[DFT (PBEsol)] PbInSb (P63mc), ε_biax = +3% in the (0001) plane: ΔE vs. the undeformed cell = 9.354 meV per atom, average in-plane normal stress (+ tensile, − compressive) = 1.448 GPa